VIrGe (#216), at 600 K; r²SCAN; median MFP of heat-carrying phonons: 46 nm; v_median of heat-carrying phonons: 2.5 km/s; median lifetime of heat-carrying phonons: 17 ps
mazorite (Ba₃(PO₄)₂), at 300 K; r²SCAN; median MFP of heat-carrying phonons: 15 nm; v_median of heat-carrying phonons: 2.5 km/s; median lifetime of heat-carrying phonons: 6.1 ps